Ga5AsSb4 in I-4, -0.75% biaxial strain in the (110) plane
functional: GLLB-SC
computed VBM–CBM gap: 0.36 eV
lab value: unstrained GaAs0.2Sb0.8 (alloy, F-43m): band gap = 0.68 eV (polycrystal, 300 K, optical)